binary-encounter-Bethe (BEB) theory on G0W0 levels//ωB97X-D3(BJ) gives gaseous LaCl3(py) (name: trichloro(pyridine)lanthanum) (remark: not checked against measurements) an electron-impact ionization rate coefficient (Maxwellian electrons, kT = 2 eV) of 7.6e-16 m³/s, an electron-impact ionization rate coefficient (Maxwellian electrons, kT = 3 eV) of 6.5e-15 m³/s, an electron-impact ionization rate coefficient (Maxwellian electrons, kT = 5 eV) of 4.2e-14 m³/s and an electron-impact ionization rate coefficient (Maxwellian electrons, kT = 10 eV) of 2.1e-13 m³/s. binary-encounter-Bethe (BEB) theory on Hartree-Fock orbitals with an ωB97M-V threshold predicts that gaseous SiCl3(OSiH3) (name: trichloro(siloxy)silane) (remark: not checked against measurements) has an electron-impact ionization rate coefficient (Maxwellian electrons, kT = 2 eV) of 1.9e-16 m³/s. binary-encounter-Bethe (BEB) theory on G0W0 levels//ωB97X-D3(BJ) predicts that gaseous SiCl2(NEt2) (name: dichloro(diethylamido)silicon) (remark: not checked against measurements) has an electron-impact ionization rate coefficient (Maxwellian electrons, kT = 2 eV) of 6.3e-16 m³/s, an electron-impact ionization rate coefficient (Maxwellian electrons, kT = 3 eV) of 4.9e-15 m³/s, an electron-impact ionization rate coefficient (Maxwellian electrons, kT = 5 eV) of 3.2e-14 m³/s and an electron-impact ionization rate coefficient (Maxwellian electrons, kT = 10 eV) of 1.7e-13 m³/s.